First-principles data

1. InMgPdSn (P3m1): PET-MAD-S 1.6 (machine-learned potential) bulk elastic modulus 60 GPa
2. CdHg3Se5Zn (Imm2): PBEsol bulk elastic modulus 54 GPa
3. CoMg4NiSc4 (Cmmm): MACE-MPA-0 (machine-learned potential) bulk elastic modulus 55 GPa
4. As2Ge2O (Cmc2_1): LDA bulk elastic modulus 33 GPa
5. CaMg2Pt3 (P4/mmm): HSE06 bulk elastic modulus 113 GPa
6. LuSc2InN4 (I4/mmm): PET-OMAD-S (machine-learned potential) bulk elastic modulus 188 GPa
7. Cu2Ti (P6/mmm): EAM (force field) bulk elastic modulus 103 GPa
8. PbMg2ZnSeTe3 (Amm2): PBEsol bulk elastic modulus 44 GPa
9. AlInN6Sc4 (P3m1): PBEsol bulk elastic modulus 213 GPa
10. Hg2SSe4TeZn4 (C2): PET-OMat-S+D3(BJ) (machine-learned potential) bulk elastic modulus 56 GPa
11. Al4In3P7 (R3m): PBEsol bulk elastic modulus 77 GPa
12. KNa2O4P (I-42m): MACE-MPA-0 (machine-learned potential) bulk elastic modulus 44 GPa
13. TaRu2Pt (I-4m2): HSE06 bulk elastic modulus 311 GPa
14. BeHgMg2S4 (R3m): PBEsol bulk elastic modulus 63 GPa
15. P2Se4TiZr3 (Pm): rVV10 bulk elastic modulus 51 GPa
16. Al3Co2Ru (P4/mmm): PET-OMAD-S (machine-learned potential) bulk elastic modulus 187 GPa
17. As3Sc4Se (Cmmm): MACE-MPA-0 (machine-learned potential) bulk elastic modulus 79 GPa
18. N3NbVZr (P6_322): MACE-MPA-0 (machine-learned potential) bulk elastic modulus 276 GPa
19. GaMgPdY (F-43m): PET-MAD-S 1.6 (machine-learned potential) bulk elastic modulus 75 GPa
20. Cd4Mg3Se2Te5 (R3m): PBEsol bulk elastic modulus 41 GPa
21. B3W2 (Imm2): SevenNet-l3i5 (machine-learned potential) bulk elastic modulus 326 GPa
22. Mg3S4Se2Sn3 (P3m1): PBEsol bulk elastic modulus 63 GPa
23. VPd2Ni (P4/mmm): SevenNet-l3i5 (machine-learned potential) bulk elastic modulus 179 GPa
24. TaIr2Cu (P4/mmm): PBEsol bulk elastic modulus 292 GPa